[ωB97X-D3(BJ)] gaseous VO(NH2)2⁻, triplet, anion of: diamidooxovanadium: ZPVE = 1.365 eV, lowest vibrational frequency in the harmonic approximation = 22 cm-1, highest vibrational frequency in the harmonic approximation = 3654 cm-1
[ωB97X-D3(BJ)] gaseous HfH2Cl⁺, singlet, cation of: chlorodihydridohafnium: ZPVE = 0.352 eV
[ωB97X-D3(BJ)] gaseous Si(O)H⁻, singlet, anion of: hydridooxosilicon: ZPVE = 0.214 eV
[ωB97X-D3(BJ)] gaseous GaMe2(OiPr)⁺, doublet, cation of: isopropoxodimethylgallium: ZPVE = 4.577 eV